Within DFT-r2SCAN, a neutral Ta vacancy (next to 8 W) in Ta4W3Mo in Pmmm (32-atom cell) (remark: doubtful: the average over energy may be far from the value at the Fermi level itself, and can even change the other way) is found to have a mean density of states in a window of roughly ±0.4 eV centred on E_F of 0.779 states/eV per atom.
Within DFT (LDA), a neutral Ba monovacancy in hexagonal ordered Ba0.5Sr0.5 in #194 (36 atoms/cell) is found to have a mean density of states in a window of roughly ±0.4 eV centred on E_F of 1.586 states/eV per atom.